Calculated properties

| Compound | Space group | Method | Remark | Result |
|---|---|---|---|---|
| Ta10MoW | P-1 | DFT (PBEsol) | - | mean distance from W to its 8 nearest neighbours 2.781 Å |
| ReWCr10 | C2/m | r2SCAN meta-GGA | doubtful | mean distance from W to its 8 nearest neighbours 2.574 Å; mean distance from Re to its 8 nearest neighbours 2.572 Å |